Calculated properties

Ti2RuZn (P4/mmm) | DFT-PBEsol | DOS within ~0.2 eV of E_F 0.445 states/eV per atom | average band velocity magnitude at E_F 3.028 10⁵ m/s | Hill-averaged shear modulus G_H 81.07 GPa | modulus of elasticity (Hill average) 209.7 GPa | elastic stiffness coefficient c11 303.3 GPa | elastic stiffness coefficient c12 108.7 GPa
IrNi2InB (P4/mmm) | DFT-r2SCAN | DOS within ~0.2 eV of E_F 0.496 states/eV per atom
Ti4CdC2P (#187) | OFR2 | DOS within ~0.2 eV of E_F 0.589 states/eV per atom
Sr2Mg2PdPtSi4 (#21), under biaxial strain of +2.25% in the (100) plane | DFT (LDA) | DOS within ~0.2 eV of E_F 0.316 states/eV per atom | energy relative to the unstrained structure 10.75 meV/atom | mean in-plane stress (negative in compression) 3.970 GPa
RuNiSn4 (R-3m) | DFT (LDA) | DOS within ~0.2 eV of E_F 0.524 states/eV per atom
MnRu2As (#225) | OFR2 | DOS within ~0.2 eV of E_F 0.619 states/eV per atom | average band velocity magnitude at E_F 3.184 10⁵ m/s | electron spin polarization in an energy window around E_F 91.00 % | maximum local spin moment 3.373 μB
Sr2AlGeP (#11), in the Ca2AlGeP lattice | DFT (LDA) | DOS within ~0.2 eV of E_F 0.045 states/eV per atom
Ba2Bi (#139) | DFT-r2SCAN | DOS within ~0.2 eV of E_F 0.485 states/eV per atom
TaPd2 (#71) | DFT (LDA) (remark: doubtful: the average over energy may be far from the value at the Fermi level itself, and can even change the other way) | DOS within ~0.2 eV of E_F 0.571 states/eV per atom
Rh7Ga (#225) | DFT-HSE06 | DOS within ~0.2 eV of E_F 0.805 states/eV per atom
CoFe8 (I4/mmm) | DFT-r2SCAN | DOS within ~0.2 eV of E_F 1.562 states/eV per atom
Ta2Si3C5 (P3m1), -0.75% uniaxial strain along [0001] | rSCAN | DOS within ~0.2 eV of E_F 0.275 states/eV per atom